Calculated properties

Y3PbC [Pm-3m]
functional: DFT (r2SCAN)
volume: 24 Å³/atom